Calculated properties

Q: What does PW91 give for a two-dimensional (2D) nanosheet of YTeI (constrained to the BiTeI lattice)?
A: The calculated band gap is 2.21 eV.

Task: estimate the PW91 result for TiSiC2 in P63mc (on the lattice of HfSiC2).
Answer: calculated band gap 1.10 eV